Computed values

rev-vdW-DF2 on r2SCAN+rVV10 geometries predicts that the reaction Si-N + H2S → Si-SH + H-N of one molecule with one Si-N bond in hydrogenated amorphous silicon carbonitride (SiCN:H) with 39% H (modelled as Si36N22C28H54) (at one 1.75 Å bond picked as typical, with the attacked Si bonded to 1 N and 3 C, and the leaving N to 3 Si at angles of 119° and 143° to the bond) (remark: not checked against measurements; the glass is a bond-switching model) has an energy of the pre-reaction complex relative to the gas-phase molecule and the bare glass of -0.19 eV.